Computed values

According to hybrid DFT (HSE06), a nearest-neighbor H_{i}–P_{C} pair in 4H-SiC (space group P6_3mc, hexagonal) (at the h site of C, total magnetic moment 0 μ_B for q = +2 and 1 μ_B for q = +1, metastable configuration for q = +2) (remark: one charge is never the lowest (negative U); the pair isn't bound at some charges) has a (+2/+1) thermodynamic transition level above the valence band edge of 1.61 eV and a (+2/+1) thermodynamic transition level below the conduction band edge of 1.53 eV. According to hybrid DFT (HSE06), a nearest-neighbor V_{Ga}–Fe_{Ga} pair in GaN (energetically preferred configuration in each charge state) (remark: the spin is unsure; not checked against measurements) has an acceptor ionization energy (0/-1) of 1.44 eV, a pressure coefficient of the energy separation from the VBM up to the (0/-1) level of 0 meV/GPa and a pressure coefficient of the depth of the (0/-1) charge transition level below the conduction band edge of 38 meV/GPa. According to r²SCAN+rVV10 with HSE06 band edges, Zn_{i} in ordered AlSb0.5As0.5 (space group P-4m2, tetragonal) (chemically ordered alloy) (remark: a lower state may be missing; spin-orbit coupling matters here, and is left out) has a (+2/+1) thermodynamic transition level above the valence band edge of 0.37 eV, a (+2/+1) thermodynamic transition level below the conduction band edge of 0.96 eV, a (+1/0) thermodynamic transition level above the valence band edge of 0.87 eV and a donor ionization energy (+1/0) of 0.46 eV. According to DD-RSH-CAM, P_{S} in ordered ZnSe0.25S0.75 (space group P-43m, cubic) (chemically ordered alloy) (remark: not converged with the cell's size; a charge may not be stable; this method missed its lab check) has a (+2/+1) thermodynamic transition level above the valence band edge of 0.29 eV and a (+2/+1) thermodynamic transition level below the conduction band edge of 3.42 eV. At the r²SCAN with HSE06 band edges level, Ni on Y's site in rhombohedral YOF (space group R-3m) (remark: less sure for a partly filled d or f shell; the carriers may be the host's own; a charge may not be stable; the host's gap may be too narrow; this method missed its lab check) shows a (+2/0) thermodynamic transition level above the valence band edge of 0.96 eV and a (+2/0) thermodynamic transition level below the conduction band edge of 5.68 eV. According to DFT (r2SCAN), a nearest-neighbor V_{As}–Mg_{Ga} pair in GaAs (energetically preferred configuration in each charge state) (remark: the spin is unsure) has a (-1/-2) thermodynamic transition level above the valence band edge of 0.87 eV, a pressure coefficient of the energy separation from the VBM up to the (-1/-2) level of -18 meV/GPa and a pressure coefficient of the depth of the (-1/-2) charge transition level below the conduction band edge of 128 meV/GPa. At the DD-r²SCAN level, Pd_{Ga} in CuAu-I ordered In0.5Ga0.5As (space group P-4m2, tetragonal) (overall spin moment 1 μB when the defect charge is 0, 0 μB when it is -1) shows an acceptor ionization energy (0/-1) of 0.44 eV and a (0/-1) thermodynamic transition level below the conduction band edge of 0.22 eV. According to G0W0 from r²SCAN + r²SCAN relaxation energies, Au on B's site in zinc-blende BP (space group F-43m) (remark: spin-orbit coupling matters here, and is left out; less sure for a partly filled d or f shell; not converged with the cell's size; not checked against measurements) has a (+1/0) thermodynamic transition level above the valence band edge of 0.69 eV and an acceptor ionization energy (0/-1) of 1.27 eV. According to r²SCAN+rVV10 with HSE06 band edges, interstitial Fe in rhombohedral Bi2Te3 (space group R-3m) (remark: a lower state may be missing; spin-orbit coupling matters here, and is left out; less sure for a partly filled d or f shell; this method missed its lab check) has a (+2/+1) thermodynamic transition level above the valence band edge of 0.56 eV and a (+2/+1) thermodynamic transition level below the conduction band edge of 0.28 eV. According to hybrid DFT (HSE06), Pd on Zn's site in ZnTe (space group F-43m) (remark: spin-orbit coupling matters here, and is left out; less sure for a partly filled d or f shell; a charge may not be stable) has a (+1/0) thermodynamic transition level above the valence band edge of 0.05 eV and a donor ionization energy (+1/0) of 2.27 eV. At the HISS level, Rh_{Hf} in ordered Hf0.5Zr0.5O2 (space group Pc, monoclinic) (net magnetization 0 μB (q = -3), 1 μB (q = -4), metastable geometry for q = -3) (remark: it has rearranged away from the named sites; one charge is never the lowest (negative U); this method missed its lab check) shows a (-3/-4) thermodynamic transition level above the valence band edge of 5.50 eV and a (-3/-4) thermodynamic transition level below the conduction band edge of 0.99 eV. According to hybrid DFT (HSE06), La on Hf's site next to Ta on Hf's site in monoclinic HfO2 (space group P21/c) (in its lowest form at each charge) (remark: its two charges lie on unlike sites or axes; not checked against measurements) has a (+1/0) thermodynamic transition level above the valence band edge of 0.60 eV, a pressure coefficient of the energy separation from the VBM up to the (+1/0) level of -6 meV/GPa and a pressure coefficient of the depth of the (+1/0) charge transition level below the conduction band edge of 6 meV/GPa. At the HISS level, a nearest-neighbor H_{i}–Si_{N} pair in β-Si3N4 (space group P6_3/m, hexagonal) (N site type: 3 × Si at mean 1.74 Å, spin polarization 1 μB at q = -1 and 0 μB at q = -2, metastable minimum used for q = -1) (remark: one charge is never the lowest (negative U); the pair isn't bound at some charges; this method missed its lab check) shows a (-1/-2) thermodynamic transition level above the valence band edge of 4.04 eV and a (-1/-2) thermodynamic transition level below the conduction band edge of 2.58 eV. At the DD-r²SCAN level, a nearest-neighbor Si_{Zn}–Cu_{Zn} pair in ZnO (energetically preferred configuration in each charge state) (remark: not checked against measurements) shows a (+2/+1) thermodynamic transition level above the valence band edge of 2.46 eV, a pressure coefficient of the energy separation from the VBM up to the (+2/+1) level of -7 meV/GPa and a pressure coefficient of the depth of the (+2/+1) charge transition level below the conduction band edge of 22 meV/GPa. According to DD-r²SCAN, Cd on Ge's site in rutile GeO2 (space group P42/mnm) (net spin 1 μB at charge -1 and 0 μB at charge -2) has a (-1/-2) thermodynamic transition level above the valence band edge of 1.88 eV and a (-1/-2) thermodynamic transition level below the conduction band edge of 3.12 eV. At the HISS level, a nearest-neighbor V_{Al}–Mg_{Al} pair in AlN (overall spin moment 2 μB when the defect charge is 0, 3 μB when it is -1) (remark: the spin is unsure; may be a broken-symmetry spin state; this method missed its lab check) shows an acceptor ionization energy (0/-1) of 2.16 eV and a (0/-1) thermodynamic transition level below the conduction band edge of 4.46 eV.